Computed values

DFT (r2SCAN) gives Cl substituting for O (site 2 of 3) in Ba3Ru2O7 (I4/mmm) (7.14% Cl) a unit-cell parameter a of 4.011 Å, a unit-cell parameter c of 25.59 Å, an avg. dopant–NN distance of 3.213 Å and a lattice volume change on a per-atom basis of 19.16 %. DFT (r2SCAN) predicts that Ag substituting for Zn in AuCu4Zn4 (I4/mmm) (1 in 12) has a unit-cell parameter a of 7.965 Å, a unit-cell parameter c of 3.765 Å, an average of the 12 shortest interatomic distances from the doping site of 2.700 Å and a lattice volume change on a per-atom basis of 1.204 %.